First-principles data

formula; system; method; remark; binding energy per atom relative to isolated adatoms (positive = bound) [eV]; energy to remove one atom from the cluster as an isolated adatom [eV]; formation energy per atom with respect to bulk metal [eV]; cohesive energy per atom of the adsorbed cluster, including its bonding to the surface, vs. free atoms (positive = bound) [eV]; binding energy relative to separate adsorbed clusters of 3 and 2 atoms (positive if bound) [eV]
5-atom Ta nanocluster on β-Si3N4(10-10) whose surface holds 4.5 NH2 and 4.5 NH per nm²; lowest-energy structure found, unreacted with the surface; r2SCAN+rVV10; "this method missed its lab check; may include a change of the surface itself; a much lower form may have been missed; rests on an intact structure that is metastable against reacting with the surface; the flat form may be barely stable, or a saddle; the flat form isn't level"; 3.36; 4.86; 3.04; 5.27; 6.01